r2SCAN gives P42/nmc-phase Hf0.5Zr0.5O2 with 3.12% Mg cation substitution, charge-compensated by vacancies on 1.56% of O sites, plus uncompensated vacancies on another 3.12% of O sites (cell and ions relaxed to zero stress, single Zr16Hf15MgO61 SQS cell) (remark: not checked against measurements; the tetragonal cell is distorted, and is tetragonal only on average) a calculated band gap (counting any defect levels) of 1.1 eV.

B2GP-PLYP-D3(BJ)//ωB97X-D3(BJ) predicts that the gas-phase dissociative electron attachment e⁻ + SnCl2(PMe3) → SnCl(PMe3)⁻ (as loosely held pieces) + Cl (remark: not checked against measurements; a ground state's spin is unsure) has a thermochemical threshold energy at 0 K of 3.50 eV.

LC-ωPBE-D3(BJ)/SMD//B3LYP-D4 predicts that the Si–N bond-breaking step in wet etching of silicon nitride by aqueous OH⁻ (Si(NH2)-NH at one corner of a Si4(NH)6 cage cluster, H at the others) (3 added explicit waters, c(etchant) = 1 mol/L, along the associative path) (remark: this method missed its lab check) has a Gibbs energy of the reactant complex relative to the separated reactants (25 °C) of 31.1 kJ/mol, a Gibbs energy of the first transition state relative to the separated reactants (Si-O forms, 25 °C) of 55.1 kJ/mol, a Gibbs energy of the intermediate relative to the separated reactants (adduct, 25 °C) of 26.4 kJ/mol, a Gibbs energy of the second transition state relative to the separated reactants (Si-N breaks and H transfer, 25 °C) of 35.4 kJ/mol and a Gibbs energy of the product complex relative to the separated reactants (25 °C) of -86.5 kJ/mol.

HISS predicts that a monovacancy (VC) in C (Fd-3m) (overall spin moment 0 μB when the defect charge is +2, 1 μB when it is +1) (remark: such values missed their lab check) has a vertical emission energy if radiative (electron capture at charge +2) of 5.59 eV, a vertical photoionization energy (electron release from charge +1) of 5.85 eV, a vertical emission energy if radiative (hole capture at charge +1) of 0.17 eV and a vertical photoionization energy (hole release from charge +2) of 0.43 eV.

r2SCAN gives an O atom (bonded to 3 In at 2.04 to 2.06 Å) in a-In–Ga–Zn–O with cation ratio In:Ga:Zn = 10:1:1 (sample 4, generated by quenching, no defect introduced) (remark: such values missed their lab check; a learned potential made the glass) a quadrupole coupling C_Q of ¹⁷O of 3.97 MHz and a field-gradient asymmetry η of 0.68.

CCSD(T)//ωB97X-D3(BJ) predicts that the gas-phase dissociative ionization e⁻ + SiH2(OEt)2 → SiH2(OEt)⁺ + OEt + 2 e⁻ (remark: not checked against measurements; a structure keeps a stray imaginary mode) has a thermochemical threshold energy at 0 K of 11.97 eV.

r²SCAN+rVV10 predicts that the reaction Si-C + HBr → Si-Br + H-C of one molecule with one Si-C bond in hydrogenated amorphous silicon carbonitride (SiCN:H) with 39% H (modelled as Si36N22C28H54) (at the bond with the lowest transition state found) (remark: barely checked against measurements; the glass is a bond-switching model; probably about 0.2 eV too low, to judge by coupled cluster on molecules; the molecule may have easier ways to react) has an activation barrier (from the molecule's lowest state beside the bond) of 0.32 eV.

r²SCAN with HSE06 band edges predicts that a Pb substitutional on Si (PbSi) in β-Si3N4 has a highest stable charge of 0.00 e and a lowest stable charge of -2 e.

PBEsol ΔSCF on r²SCAN+rVV10 geometries gives a surface Ni atom (bonded to 4 Si, and to S of the adsorbate; 0.2 Å above the adsorbate-free surface's top heavy atom) beside reacted SF6 (split into F3S (on Ni) and 3 × F (on Si)) on clean NiSi(010) surface (indexed in Pnma with b as the shortest axis) (adsorbed at a surface density of 0.89 × 10¹⁴ per cm²) (remark: its lab check passed, but had no case like this; the thin slab distorts; the surface is metastable, as it has a lower form; other products may be lower) a core-level Ni 2p3/2 binding-energy shift (relative to the substrate's own line) of 0.36 eV.

PBEsol ΔSCF on r²SCAN+rVV10 geometries gives an O atom (bonded to H and C; donating an H bond to O) of intact adsorbed CF3COOH on dried amorphous SiO2, with strained, exposed Si and 1.4 free OH per nm² (coverage 0.69 per nm²) (remark: its lab check passed, but had no case like this; one small patch, and a learned potential made the glass; the surface is metastable, as it has a lower form; at best metastable, as a reacted form is lower; less sure, as electrons probably drifted into a level that the hole pulls down) a core-level O 1s binding energy (from the vacuum level of the adsorbate-free surface, calibrated to one measured line) of 540.97 eV and a core-level O 1s binding-energy shift (relative to the substrate's own line) of 2.80 eV.

ωB97M-V//r²SCAN+rVV10 gives acetone adsorbed on a-Al2O3 (7.2 OH/nm²) (lateral cell area: 1.11 nm²) (remark: not checked against measurements; includes a surface proton's move; one patch of a glass that a learned potential made; the slab has a lower form) a molecular adsorption energy (negative if bound) of -1.15 eV.

rev-vdW-DF2 gives Ti(CH3NCH2)(N(CH3)2) adsorbed on Si-terminated TiSi(210) (axes b < c < a) a shortest bond from adsorbate Ti to surface Si of 2.45 Å, a shortest bond from adsorbate Ti to surface Ti of 2.98 Å, a shortest bond from adsorbate N to surface Ti of 2.12 Å, a longest Ti-C bond length within the adsorbate of 2.50 Å, a longest Ti-N bond length within the adsorbate of 2.10 Å and a longest C-N bond length within the adsorbate of 1.47 Å.

ωB97M-V/SMD//B3LYP-D4 gives the third transition state in the aqueous cleavage of the Si-Si bond of SiH3-SiH3 (a cluster model of silicon) by water (helped by NH3) (3 further explicit waters, etchant at 1 mol/L, associative path; at this point: H transfer) an intrinsic atomic orbital charge on the central Si of 1.01 e and an intrinsic atomic orbital charge on the leaving Si of -0.11 e.

r²SCAN with a full core hole predicts that an O atom (of a hydroxyl; neighbours Ga at 1.88 Å (which has 4 O), In at 2.15 Å (5 O); H at 0.966 Å; 0.97 Å from the defect) at interstitial H (charge +1; as a hydroxyl; nearest metals Ga at 2.4 Å, In at 2.6 Å, Zn at 3.2 Å, Zn at 3.4 Å and Ga at 3.8 Å) in underdense amorphous InGaZnO4 of density 5.24 g/cm³ (broadened by 1 eV, energy scale aligned to the experimental peak of ZnO) (remark: not checked against measurements; a learned potential made the glass; the structure isn't a minimum in HSE06) has a peak cross-section of the O K-edge absorption (1st of 4 peaks) of 1.44 Mb, a peak cross-section of the O K-edge absorption (2nd of 4 peaks) of 1.06 Mb, a peak cross-section of the O K-edge absorption (3rd of 4 peaks) of 0.68 Mb and a peak cross-section of the O K-edge absorption (4th of 4 peaks) of 0.55 Mb.

optB88-vdW//rev-vdW-DF2 predicts that the surface reaction CH2CH(ads) + O(ads) → CH2C(ads) + OH(ads) on Rh(211) (remark: the same calculation in rev-vdW-DF2 missed its lab check) has an activation barrier from the separately adsorbed reactants of 0.95 eV.

LAK predicts that cubic TaN (r2SCAN-relaxed structure) (remark: the lattice has imaginary phonons at 295 K in one or more functionals) has a product ρλ of resistivity and mean free path (constant mean free path) of 4.64 ×10⁻¹⁶ Ω m².

optB88-vdW//rev-vdW-DF2 gives CH3C(C)CHC(C)CH2 on O-precovered Ru(0001) (3.9 O/nm²) (simulation cell of 1.02 nm² in the surface plane) (remark: the same calculation in rev-vdW-DF2 missed its lab check on clean surfaces) a formation energy (against CH4(g) and H2(g)) of 6.44 eV and a change in adsorption energy from the clean surface (positive if weaker) of 0.88 eV.

scalar-relativistic ωB97M-V predicts that an isolated system of one neutral oxygen atom and one neutral cobalt atom (lowest-energy electronic solution found, vs. two non-interacting atoms) (remark: not checked against measurements) has an interaction energy (0.125 Å apart) of 10452.9 eV, an interaction energy (0.15 Å apart) of 7561.9 eV, an interaction energy (0.2 Å apart) of 4287.7 eV, an interaction energy (0.25 Å apart) of 2649.6 eV, an interaction energy (0.3 Å apart) of 1758.5 eV and an interaction energy (0.35 Å apart) of 1226.5 eV.

HSE06 on r²SCAN geometries gives an O atom (bonded to 2 In and 1 Ga; 3.91 Å from the defect) at interstitial H (charge +1; as a hydroxyl; nearest metals Ga at 2.3 Å, Ga at 2.5 Å, Zn at 2.7 Å, Ga at 3.3 Å and In at 3.3 Å) in amorphous In-Ga-Zn oxide (In:Ga:Zn = 2:1:2) (remark: such values missed their lab check; a learned potential made the glass; includes a lasting rearrangement of the glass) a quadrupole coupling C_Q of ¹⁷O of 4.43 MHz.

ωB97M-V//ωB97X-D3(BJ) predicts that the gas-phase ion-pair formation e⁻ + SiMe3(NHtBu) → SiMe3⁻ + NHtBu⁺ (rearranged) + e⁻ (remark: not checked against measurements) has a thermochemical threshold energy at 0 K of 8.44 eV.

optB88-vdW//rev-vdW-DF2 predicts that HCHO adsorbed on Al/Ir-terminated IrAl(110) (remark: the same calculation in rev-vdW-DF2 missed its lab check on binding energies) has a harmonic free energy of adsorption at 10 Pa (200 °C) of 0.01 eV, a harmonic free energy of adsorption at 10 Pa (300 °C) of 0.28 eV and a harmonic free energy of adsorption at 10 Pa (400 °C) of 0.54 eV.

HSE06 on r²SCAN geometries gives an O atom (bonded to 1 In and 2 Ga; 3.82 Å from the defect) at interstitial H (charge +1; as a hydroxyl; nearest metals Ga at 2.4 Å, Ga at 2.5 Å, Ga at 2.5 Å, Ga at 2.7 Å and In at 3.2 Å) in a-In–Ga–Zn–O with cation ratio In:Ga:Zn = 1:3:2 (remark: such values missed their lab check; a learned potential made the glass) a quadrupole coupling C_Q of ¹⁷O of 5.32 MHz.

PBEsol ΔSCF on HSE06 geometries predicts that the mean line of the regular Si atoms inside the amorphous Si4O5N2 in a stack of Si4O5N2/Si(001) interface (remark: one small model of the interface; includes this model's interface dipole) has a core-level Si 2p binding energy (from the valence band maximum of Si, calibrated to one measured line) of 103.01 eV.

rev-vdW-DF2 gives Mo(cyclo[C(CH2CH2)CHCHCHCH])(EtCp) adsorbed on Mo(110) a shortest bond from adsorbate Mo to surface Mo of 2.43 Å, a shortest bond from adsorbate C to surface Mo of 2.16 Å, a shortest bond from adsorbate H to surface Mo of 2.01 Å, a longest Mo-C bond length within the adsorbate of 2.56 Å, a C-H bond length within the adsorbate of 1.16 Å and a longest C-C bond length within the adsorbate of 1.55 Å.

RPBE + transition-state theory with r²SCAN vibrations predicts that a vacant Au site (VAu) in AuAl2 (Fm-3m) (remark: the same calculation in r2SCAN missed its lab check on diffusion in compounds) has a log10 of the defect's own diffusion coefficient in cm²/s at 300 °C of -14.2.

rev-vdW-DF2 predicts that AlH3Cl/Al3Sc(111) with mixed Al/Sc termination (remark: this method missed its lab check; some starts fell apart, so it may be short-lived) has a formation energy (against Al(s), HCl(g) and H2(g)) of -1.88 eV.

PBE0-D3(BJ)//ωB97X-D3(BJ) gives an intermediate of the gas-phase abstraction NiCl2 + SiH3 → NiCl + SiH3Cl (doublet, with both the old and the new bonds) (remark: not checked against measurements) an enthalpy at 298 K relative to the separated reactants of -184.3 kJ/mol.

HSE06 on r²SCAN geometries predicts that a Ga atom (bonded to 5 O; to 6 O without the defect; 2.13 Å from the defect) at an O vacancy holding one H (charge +1; as H on metal; the missing O was bonded to 4 Ga; nearest metals Ga at 1.8 Å, Ga at 2.1 Å, Ga at 2.2 Å, Ga at 2.3 Å and Ga at 3.4 Å) in Ga2O3 with an amorphous structure (remark: such values missed their lab check; a learned potential made the glass) has a quadrupole coupling C_Q of ⁷¹Ga of -20.4 MHz.

r2SCAN gives the C-Al pair (CO–AlIn) in cubic In2O3 (charge +4, C1 symmetry, local vibrational mode: the highest of 7 found about its light atoms, mainly a stretch of O-C) (remark: its lab check passed, but had no case like this; further local modes may be missing) a harmonic wavenumber of 1403 cm-1, a harmonic wavenumber (¹³C in place of ¹²C at the defect's C) of 1370 cm-1 and a harmonic wavenumber (¹⁸O in place of ¹⁶O at an O 1.28 Å from the defect's C) of 1374 cm-1.

binary-encounter-Bethe (BEB) theory on Hartree-Fock orbitals with an ωB97M-V threshold predicts that gaseous Ga(SH) (name: (sulfanyl)gallium) (remark: not checked against measurements) has a total electron-impact ionization cross section at 10 eV of 0.268 Å², a total electron-impact ionization cross section at 12 eV of 1.10 Å², a total electron-impact ionization cross section at 15 eV of 2.36 Å², a total electron-impact ionization cross section at 20 eV of 4.28 Å², a total electron-impact ionization cross section at 30 eV of 6.34 Å² and a total electron-impact ionization cross section at 50 eV of 7.61 Å².

ωB97M-V//ωB97X-D3(BJ) gives NCO⁻ formation from In(NCO)2 by gas-phase DEA with loss of neutral In(NCO) (remark: not checked against measurements) a thermochemical threshold energy at 0 K of -1.79 eV.

r²SCAN+rVV10 predicts that Ce-substituted HfO2 (monoclinic, P21/c) with a Ce cation fraction of 6.25% (on a (001) polar-phase template at 0% epitaxial strain, in its own energetically favored orientation, one Hf30Ce2O64 quasirandom configuration) has an effective coordination number of Ce of 6.7, a mean bond length of Ce of 2.245 Å, an effective coordination number of Hf of 6.7, a mean bond length of Hf of 2.128 Å, an effective coordination number of O of 3.4 and a mean bond length of O of 2.134 Å.